First-principles data

When a (110) slab of FeCo2Pt5Ni2 (P2/m) (t_film = 4.6 Å) is calculated with PBEsol+DMFT, the calculated energy band gap is 0.0 eV.
We ran hybrid DFT (HSE06) on a (010) slab of La3Au2As4 (C2/m) (t_film = 8.4 Å) and found that its WF is 4.1 eV.
We ran r²SCAN+rVV10 on Ca3YAu4 (Im-3m) and found that its density of states within about 0.4 eV of the Fermi energy is 0.595 states/eV per atom.
When neutral V_N (site 2 of 7) in Ga6AlN7 (Cm) (28-atom cell, chemical potentials of the pure elements) is calculated with DFT (r2SCAN), the ΔEf is 4.2 eV.
We ran vdW-DF on a (11-20) slab of Hf2InC (R3m) (t_film = 9.8 Å) and found that its density of states within about 0.2 eV of the Fermi energy is 0.695 states/eV per atom.
When a (001) slab of Ni4Au2Si7 (C2/m) (t_film = 22.4 Å) is calculated with rMS-RPBEl, the density of states within about 0.2 eV of the Fermi energy is 0.308 states/eV per atom.
We ran SCAN+rVV10 on a (11-20) slab of ordered ScP0.5As0.5 (R-3m) (t_film = 5.6 Å) and found that its WF is 4.3 eV.
When Ti_Sc (site 2 of 2) in YScO3 (R3) (substituted fraction x = 1/8) is calculated with hybrid DFT (HSE06), the unit-cell edge length a is 5.640 Å, the unit-cell parameter c is 14.70 Å, the average distance from the impurity site to the 6 nearest atoms is 2.098 Å and the per-atom volume change ΔV/V0 is -0.450 %.
When O_As in NiAs-type AlAs (P6_3/mmc) (substituted fraction x = 1/18) is calculated with DFT-PBEsol, the energy of substitution is -2.7 eV.
We ran AM05 on a (001) slab of ordered PbS0.8Se0.2 (I4/m) (t_film = 11.9 Å) (remark: doubtful: it includes the strain energy of another functional's geometry) and found that its surface energy per unit area is 0.2 J/m^2.
We ran DFT (LDA) on Pb substituting for Si (site 2 of 9) in GeSi9C2 (Pmm2) (1 in 36) (remark: doubtful: it includes the strain energy of another functional's geometry) and found that its energy of substitution is 1.9 eV.
When Pd4CuIn (C2/m) is calculated with optB88-vdW, the density of states within about 0.4 eV of the Fermi energy is 0.516 states/eV per atom.